Simulation summary

Formula; System; Functional; Remark; Result
Ir(EtCp)(COD)/H2O thermal ALD process for Ir on Ir(100); doses: 10 Pa for 2 s then 100 Pa for 10 s, with 5 s purges, cod: 1,5-cyclooctadiene; a mean-field microkinetic model on optB88-vdW//rev-vdW-DF2 (worse than guessing on published processes); "this model missed its lab check; the model has no sink for the precursor's carbon, so any that stays limits growth; near this end, the cycles swing, perhaps falsely, and their mean is taken"; lowest deposition temperature within the ALD window, scanned from 50 to 400 °C 275 °C
thermal ALD of Ru on Ru(0001) from Ru(hfac)2(CO)2, then H2; doses: 10 Pa for 2 s then 100 Pa for 10 s, with 5 s purges, hfac: hexafluoroacetylacetonate; a mean-field microkinetic model on r2SCAN+rVV10//rev-vdW-DF2 (worse than guessing on published processes); "this model missed its lab check; the model has no sink for the precursor's carbon, so any that stays limits growth"; lowest deposition temperature within the ALD window, scanned from 50 to 400 °C 275 °C
thermal ALD of W on W(110) from WCl6, then HI, then H2; doses: 10 Pa for 2 s then 100 Pa for 10 s then 100 Pa for 10 s, with 5 s purges; a mean-field microkinetic model on rev-vdW-DF2 (worse than guessing on published processes); "this model missed its lab check; the precursor may go on decomposing, so the real window may end far lower; the film may be impure; by-products leave only because the model's crowding weakens their binding"; "lowest deposition temperature within the ALD window, scanned from 50 to 400 °C 275 °C; top of the ALD temperature window over a 50 to 400 °C sweep 400 °C"
Ni grown by thermal ALD on Ni(111) from Ni(dmap)2/HCOOH; doses: 10 Pa for 2 s then 100 Pa for 10 s, with 5 s purges, dmap: 1-dimethylamino-2-propoxide; a mean-field microkinetic model on rev-vdW-DF2 (worse than guessing on published processes); "this model missed its lab check; may miss an oxide, with no Hubbard U; the model has no sink for the precursor's carbon, so any that stays limits growth; rests on which adsorbates are assumed to crowd each other; the precursor may go on decomposing, so the real window may end far lower; the film may be impure"; lowest deposition temperature within the ALD window, scanned from 50 to 400 °C 325 °C
thermal (plasma-free) ALD of Rh on Rh(100), Rh(CH2CHCH2)3 + H2 chemistry; doses: 10 Pa for 2 s then 100 Pa for 10 s, with 5 s purges; a mean-field microkinetic model on r2SCAN+rVV10//rev-vdW-DF2 (worse than guessing on published processes); "this model missed its lab check; the precursor already loosens a ligand as it lands; the model has no sink for the precursor's carbon, so any that stays limits growth; saturation is unsure, as dense layers rebuild the surface; the window has gaps"; lowest deposition temperature within the ALD window, scanned from 50 to 400 °C 50 °C
thermal ALD of Cu on Cu(111) from Cu(P(CH3)3)Cp, then H2O; doses: 10 Pa for 2 s then 100 Pa for 10 s, with 5 s purges; a mean-field microkinetic model on r2SCAN+rVV10//rev-vdW-DF2 (worse than guessing on published processes); "this model missed its lab check; the precursor already loosens a ligand as it lands; the model has no sink for the precursor's carbon, so any that stays limits growth; saturation is unsure, as dense layers rebuild the surface"; lowest deposition temperature within the ALD window, scanned from 50 to 400 °C 400 °C